At the DFT-LDA level, SnGe (R-3m) (remark: doubtful: it includes the strain energy of another functional's geometry) shows a formation energy of 0.11 eV per atom. At the DFT (PBE) level, VW2Ge2Si4 (Fmmm) shows a bulk modulus of 190 GPa.